Ti3MoIr2 (Cmmm) | r2SCAN | density of states within about 0.2 eV of the Fermi level: 0.369 states/eV per atom | Drude plasma energy (mean over directions): 3.502 eV | resistivity times mean free path, ρλ (mean over directions): 19.08 10⁻¹⁶ Ω m²
CoNiO₂Te₂ (P4mm), under biaxial strain of -2.4% in the (001) plane | LDA+U | density of states within about 0.2 eV of the Fermi level: 0.601 states/eV per atom | spin polarisation near the Fermi level: 17.52 % | largest spin moment on one atom: 2.004 μB